Computed values

La3TaO7 (space group Pnma) / DFT-HSE06 / calculated band gap: 5.11 eV; vs measured: La3TaO7 (orthorhombic weberite, Cmcm): band gap = 4.6 eV
Ca5Si2N6 (space group C2/m) / DFT-HSE06 / calculated band gap: 3.72 eV
Ti3SiC3 (space group P63/mmc) / DFT-r2SCAN / net moment: 0.00 μB/atom
CaPbSe2 (space group R-3m) / DFT-HSE06 / density-of-states mass of the holes in HSE06: 0.25 mₑ / density-of-states mass of the electrons in HSE06: 0.25 mₑ / complexity factor of the holes in HSE06: 0.9 / hole mass in HSE06, in the lightest direction: 0.26 mₑ / hole mass in HSE06, in the heaviest direction: 0.31 mₑ / least vertical distance from the holes' band to the next, near its edge, in HSE06: 1.01 eV
Ca4TlPb3 (space group Im-3m) / DFT-PBEsol / net moment: 0.00 μB/atom
CuPd4O5 (space group C2/c), temperature: 300 / Boltzmann equation in r2SCAN+U (remark: without scattering by spins) / mean lattice thermal conductivity in r2SCAN+U at 300 K: 54.1 W/(m K) / lattice thermal conductivity in its worst direction at 300 K by the Boltzmann equation in r2SCAN+U: 49.82 W/(m K) / ratio of the best direction's lattice thermal conductivity to the worst's at 300 K by the Boltzmann equation in r2SCAN+U: 1.16
Cs2NaAs3O9 (space group P21/c) / DFT-r2SCAN / density: 4.03 g/cm³ / energy above competing phases: 23 meV/atom / cohesive energy: 4.08 eV/atom
α-AlF3 / a fit to the RPA's screening (on r2SCAN's bands) / inverse range of the screening: 1.52 Å⁻¹
Cs11In2O6 (space group P21/c) / DFT-r2SCAN / largest atomic moment: 0.02 μB / magnetisation: 0.01 T / size of the spin polarisation at Fermi level: 38 %
RhVO4 (space group P21) / r2SCANh / calculated least direct gap: 1.46 eV / density: 5.99 g/cm³ / energy above competing phases: 25 meV/atom
CdBi3 (space group Im-3m) / r2SCAN+rVV10 / density: 9.81 g/cm³ / energy above competing phases: 107 meV/atom / cohesive energy: 2.14 eV/atom / states at Fermi level: 0.50 per eV per atom
RbAg3Au2 (space group Cmcm) / DFT-r2SCAN / phonon-limited resistivity at 300 K along the best direction: 13.65 μΩ cm
Ba2PbSbO6 (space group R-3) / r2SCAN+rVV10 / energy of formation: -2.25 eV/atom
Pb8NiSi6O21 (space group R-3c) / DFT-r2SCAN / shear modulus: 34 GPa / Young's modulus: 83 GPa
Mg2ZnN2 (space group P3m1), (01-13) slab / DFT-r2SCAN (remark: may be polar) / surface energy: 1.26 J/m2
ZnBe2Se3 (space group Imm2) / DFT-r2SCAN / calculated band gap: 2.99 eV